Simulation summary

In$_{3}$Al$_{2}$P$_{2}$As$_{3}$ in Imm2, orthorhombic; PET-MAD-S 1.6+D3(BJ) (machine-learned potential); shear modulus (Hill average) 32.95 GPa; Young's modulus (Hill average) 84.79 GPa; Poisson's ratio (Hill average) 0.287; Vickers hardness (empirical estimate) 4.975 GPa; longitudinal speed of sound in a polycrystal 4.889 km/s; transverse speed of sound in a polycrystal 2.674 km/s
MoRu4Al3 in P4/mmm; PET-OMAD-S (machine-learned potential); shear modulus (Hill average) 115.3 GPa; Young's modulus (Hill average) 295.8 GPa; elastic constant C11 388.9 GPa; elastic constant C12 148.1 GPa; elastic constant C13 144.8 GPa; elastic constant C33 388.5 GPa
Hg$_{3}$S$_{2}$Te in Cc, monoclinic, ordered P1 structure; Stillinger-Weber (force field); shear modulus (Hill average) 18.97 GPa; Young's modulus (Hill average) 51.24 GPa; highest zone-centre vibration of the computed cell 341.4 cm⁻¹; energy relative to the Imm2 order 0.679 meV/atom; Poisson's ratio (Hill average) 0.351; longitudinal speed of sound in a polycrystal 3.224 km/s
SrNiZnSi in R3m, rhombohedral; SevenNet-l3i5 (machine-learned potential); shear modulus (Hill average) 29.30 GPa; Young's modulus (Hill average) 76.21 GPa; elastic constant C11 132.9 GPa; elastic constant C12 58.10 GPa; elastic constant C13 35.20 GPa; elastic constant C33 78.65 GPa
UAg$_{2}$Ge$_{2}$ in I4/mmm, tetragonal; SevenNet-0 (machine-learned potential); shear modulus (Hill average) 24.42 GPa; Young's modulus (Hill average) 66.64 GPa; elastic constant C11 111.7 GPa; elastic constant C12 75.81 GPa; elastic constant C13 65.51 GPa; elastic constant C33 103.2 GPa
CrCo$_{3}$S$_{4}$ in P$\bar{4}$3m, cubic; PBEsol; shear modulus (Hill average) 17.84 GPa; Young's modulus (Hill average) 49.57 GPa; elastic constant C11 140.2 GPa; elastic constant C12 41.70 GPa; elastic constant C44 7.57 GPa; Poisson's ratio (Hill average) 0.389
Ca$_{4}$CdPb$_{2}$ in R$\bar{3}$m, rhombohedral; PBEsol; shear modulus (Hill average) 23.07 GPa; Young's modulus (Hill average) 56.18 GPa; elastic constant C11 65.78 GPa; elastic constant C12 18.87 GPa; elastic constant C13 15.75 GPa; elastic constant C33 66.03 GPa
BiSb$_{3}$P$_{4}$Se$_{4}$ in P1, triclinic, in the BiSb$_{3}$P$_{4}$S$_{4}$ lattice; MACE-MPA-0+D3(BJ) (machine-learned potential); shear modulus (Hill average) 15.29 GPa; Young's modulus (Hill average) 39.24 GPa; Poisson's ratio (Hill average) 0.283
LiHfRhSn in F-43m; MACE-MPA-0 (machine-learned potential); shear modulus (Hill average) 69.63 GPa; Young's modulus (Hill average) 180.0 GPa; elastic constant C11 198.4 GPa; elastic constant C12 117.5 GPa; elastic constant C44 100.2 GPa; Poisson's ratio (Hill average) 0.292
TiPt$_{3}$Ag$_{2}$ in Cmmm, orthorhombic; PET-OMAD-S (machine-learned potential); shear modulus (Hill average) 70.15 GPa; Young's modulus (Hill average) 187.0 GPa; Poisson's ratio (Hill average) 0.333; longitudinal speed of sound in a polycrystal 4.276 km/s; transverse speed of sound in a polycrystal 2.142 km/s; elastic Debye temperature 287.7 K
Ti3TaSn2 in P-3m1; PET-OMAD-S (machine-learned potential); shear modulus (Hill average) 50.76 GPa; Young's modulus (Hill average) 134.9 GPa; elastic constant C11 215.5 GPa; elastic constant C12 116.1 GPa; elastic constant C13 67.38 GPa; elastic constant C33 253.5 GPa
Hg3ZnSTe3 in R3m; PBEsol; shear modulus (Hill average) 15.12 GPa; Young's modulus (Hill average) 40.91 GPa; elastic constant C11 70.02 GPa; elastic constant C12 35.21 GPa; elastic constant C13 31.82 GPa; elastic constant C33 79.85 GPa
Ti$_{4}$InP$_{3}$ in P6$_{3}$/mmc, hexagonal; MACE-MPA-0 (machine-learned potential); shear modulus (Hill average) 62.89 GPa; Young's modulus (Hill average) 158.4 GPa; elastic constant C11 177.3 GPa; elastic constant C12 71.91 GPa; elastic constant C13 81.94 GPa; elastic constant C33 161.8 GPa
Nb2V3N5 in P-6m2; PET-OMat-S (machine-learned potential); shear modulus (Hill average) 228.2 GPa; Young's modulus (Hill average) 556.6 GPa; elastic constant C11 626.5 GPa; elastic constant C12 160.7 GPa; elastic constant C13 160.3 GPa; elastic constant C33 774.9 GPa
W$_{2}$Mo$_{2}$Ni in P1, triclinic; PET-OMat-S (machine-learned potential); shear modulus (Hill average) 67.48 GPa; Young's modulus (Hill average) 185.2 GPa; Poisson's ratio (Hill average) 0.372; longitudinal speed of sound in a polycrystal 4.937 km/s; transverse speed of sound in a polycrystal 2.229 km/s; elastic Debye temperature 302.7 K
Zn$_{2}$CdHgSe$_{4}$ in I$\bar{4}$2m, tetragonal; PET-OMAD-S (machine-learned potential); shear modulus (Hill average) 20.88 GPa; Young's modulus (Hill average) 55.68 GPa; elastic constant C11 71.78 GPa; elastic constant C12 46.68 GPa; elastic constant C13 47.70 GPa; elastic constant C33 74.17 GPa
B2NP in Pmn21; PET-OMAD-S (machine-learned potential); shear modulus (Hill average) 182.5 GPa; Young's modulus (Hill average) 429.1 GPa; Poisson's ratio (Hill average) 0.176; Vickers hardness (empirical estimate) 27.55 GPa; longitudinal speed of sound in a polycrystal 11.96 km/s; transverse speed of sound in a polycrystal 7.500 km/s
Mo$_{2}$TiCrN$_{4}$ in Imma, orthorhombic; SevenNet-l3i5 (machine-learned potential); shear modulus (Hill average) 40.02 GPa; Young's modulus (Hill average) 114.5 GPa; Poisson's ratio (Hill average) 0.431; longitudinal speed of sound in a polycrystal 6.648 km/s; transverse speed of sound in a polycrystal 2.318 km/s; elastic Debye temperature 367.9 K
C$_{6}$H$_{18}$N$_{8}$O$_{6}$Se$_{2}$ in P$\bar{1}$, triclinic; rVV10; shear modulus (Hill average) 10.48 GPa; Young's modulus (Hill average) 27.29 GPa; Poisson's ratio (Hill average) 0.302
CdZn2HgTe4 in I-4; Stillinger-Weber (force field); shear modulus (Hill average) 18.59 GPa; Young's modulus (Hill average) 49.34 GPa; elastic constant C11 66.53 GPa; elastic constant C12 35.90 GPa; elastic constant C13 38.71 GPa; elastic constant C33 68.49 GPa
C$_{4}$H$_{5}$NO$_{4}$Te in P$\bar{1}$, triclinic; rVV10; shear modulus (Hill average) 5.79 GPa; Young's modulus (Hill average) 15.17 GPa; Poisson's ratio (Hill average) 0.310
BaRh$_{3}$Cu$_{2}$ in P6/mmm, hexagonal; MACE-MPA-0 (machine-learned potential); shear modulus (Hill average) 49.65 GPa; Young's modulus (Hill average) 129.5 GPa; elastic constant C11 164.3 GPa; elastic constant C12 78.49 GPa; elastic constant C13 79.38 GPa; elastic constant C33 188.5 GPa
Mn$_{4}$CoNi$_{7}$Al$_{4}$ in P$\bar{4}$3m, cubic; SevenNet-0 (machine-learned potential); shear modulus (Hill average) 34.34 GPa; Young's modulus (Hill average) 95.80 GPa; elastic constant C11 163.9 GPa; elastic constant C12 146.1 GPa; elastic constant C44 76.81 GPa; Poisson's ratio (Hill average) 0.395
TaAu$_{2}$ in P6/mmm, hexagonal; MACE-MPA-0 (machine-learned potential); shear modulus (Hill average) 56.31 GPa; Young's modulus (Hill average) 155.8 GPa; elastic constant C11 358.6 GPa; elastic constant C12 213.8 GPa; elastic constant C13 131.4 GPa; elastic constant C33 349.8 GPa